Q: What does GFN1-xTB (tight binding) give for monoclinic Ge3Si2Sn (space group Cc)?
A: The volume is 24.4 Å³/atom.